Calculated properties

| compound | system | method | remark | ΔE_diss(0 K) [eV] |
|---|---|---|---|---|
| vapor-phase CF3CH2OH splitting into neutral CF3CH2 and OH fragments | parent molecule: 2,2,2-trifluoroethanol | PBE0-D3(BJ)//ωB97X-D3(BJ) | not checked against measurements | 3.91 |
| vapor-phase AlCl2(NH2) splitting into neutral AlCl2 and NH2 fragments | - | B2GP-PLYP-D3(BJ)//ωB97X-D3(BJ) | not checked against measurements | 4.54 |
| gas-phase dissociation TiCp(OH)3 → Ti(OH)3 + Cp | - | r²SCAN-D4//ωB97X-D3(BJ) | not checked against measurements | 3.06 |
| gas-phase dissociation ZnCl(hmds) → Zn(hmds) + Cl | hmds: bis(trimethylsilyl)amido | r²SCAN-D4//ωB97X-D3(BJ) | not checked against measurements | 4.60 |